Computed values

In on Hf's site near the interface of amorphous HfO2 on amorphous InGaZn4O7, 2.6 Å into the amorphous HfO2 from interface 1, at a site bonded to 7 O by r2SCAN meta-GGA (remark: one site in one model; a metastable level in HSE06; involves a charge at which the stack's own anions bond to each other; the same calculation in HSE06 missed its lab check) -> Fermi level above the amorphous InGaZn$_4$O$_7$ VBM at which charge states +1 and 0 have equal formation energy 0.65 eV